- Ta2MoC2 (P4mm): DFT-r2SCAN crystallographic density Dx 13.09 g cm⁻³, E_compound − E_competing phases 107 meV atom⁻¹, atomization energy per atom 7.81 eV atom⁻¹, electronic density of states at the Fermi level N(EF) 0.29 per eV per atom
- MgTi2V2N5 (C2/m): DFT-r2SCAN mean atomic volume 9.3 Å³/atom
- ZnNiSb2S5 (P2/c): r²SCAN+rVV10 crystallographic density Dx 4.27 g cm⁻³, E_compound − E_competing phases 147 meV atom⁻¹, atomization energy per atom 3.42 eV atom⁻¹
- Ti7Mn8Al (Pm-3m): DFT-r2SCAN mean atomic volume 13.8 Å³/atom
- VAsO5 (P1), (10-1) slab: DFT-r2SCAN (remark: perhaps lowered by a distortion) surface energy γ 0.34 J/m2
- CaCoN (P42/mmc), (101) surface: DFT-r2SCAN ionization potential 2.85 eV
- SrTiO2 (P4mm): r²SCAN+U E_f -2.84 eV atom⁻¹
- Al3Si4Sb3 (Pm), ISPIN = 1: r²SCAN+rVV10 calculated band-gap energy 0.10 eV